Computed values

Q: What does DFT (PBEsol) give for tetragonal Sr2LaCu (P4mm, #99) (remark: without LO-TO splitting)?
A: The highest zone-center phonon is 111 cm⁻¹.